First-principles data

BaNi2V2O8 (R-3), at 300 K by r²SCAN+U => frequency below which heat is carried in 100 nm grains (50%) 79 cm-1, frequency below which heat is carried in 100 nm grains (90%) 255 cm-1
CeSi3N5 (P212121, #19), at 300 K by DFT (r2SCAN) => frequency below which heat is carried in 100 nm grains (50%) 102 cm-1, frequency below which heat is carried in 100 nm grains (90%) 418 cm-1